Calculated properties

LDA on r2SCAN+rVV10 geometries gives a shorted capacitor of wurtzite AlN (0001) between RuAl(110) electrodes (8 cation planes thick, CsCl-type RuAl strained to fit the film, abrupt single-domain model, polarized from bottom to top, with one N vacancy in the outermost layer at the bottom interface, one per 83 Å², neutral cell) (remark: not checked against measurements; the electrode is strained by up to 6.2%; an electrode reconstructed) an uncorrected vacancy formation energy referenced to N2 at 0 K of 2.53 eV.

RPBE on rescaled r2SCAN geometries predicts that a free-standing 3.01 nm thick (0001) film of titanium (P63/mmc) (13-atomic-layer-thick film) (remark: functionals differ widely on its moments) has a maximum atomic magnetic moment of 0.71 Bohr magnetons, a minimum local magnetic moment (negative if antiparallel to the largest) of -0.14 Bohr magnetons and a signed sum of atomic magnetic moments in the 13-atom cell of 1.18 Bohr magnetons.

LAK on r2SCAN geometries gives an O atom (bonded to 1 In, 1 Ga and 1 Zn; 3.81 Å from the defect) at interstitial H (charge -1; as a hydroxyl; nearest metals Zn at 2.4 Å, Zn at 2.5 Å, Zn at 2.5 Å, Ga at 2.5 Å and Zn at 2.9 Å) in amorphous In-Ga-Zn oxide (In:Ga:Zn = 1:1:2) (remark: such values missed their lab check; a learned potential made the glass; it may ionize in a larger cell; metals trap two of the electrons, and in HSE06 such forms are almost never as stable as charge +1) a ¹⁷O C_Q of 3.87 MHz.

binary-encounter-Bethe (BEB) theory on G0W0 levels//ωB97X-D3(BJ) gives gaseous HfCl (name: hafnium monochloride) (remark: not checked against measurements) a Maxwellian electron-impact ionization rate coefficient at T_e = 2 eV of 1.7e-15 m³/s, a Maxwellian electron-impact ionization rate coefficient at T_e = 3 eV of 7.8e-15 m³/s, a Maxwellian electron-impact ionization rate coefficient at T_e = 5 eV of 3.1e-14 m³/s and a Maxwellian electron-impact ionization rate coefficient at T_e = 10 eV of 1.1e-13 m³/s.